We ran r²SCAN+rVV10 on the (0001) surface of BaMg2Sb2 in P-3m1 (ending in half a plane of Ba over Sb) (remark: The ionisation energy lies outside the usual range, so it may be wrong) and found that its specific surface energy is 0.9 J/m².

We ran r²SCAN+rVV10 with HSE06 band edges on a copper antisite on the mercury site in CuHg2AlTe4 in No. 31 (in the growth regime where the defect forms most readily) and found that its E_form (E_F at midgap) is -0.04 eV.